First-principles data

formula, symmetry, method, mean atomic volume [Å³ per atom]
tetragonal Mg4Sb2S, "I4/mmm, tetragonal", r²SCAN+SOC, 23.8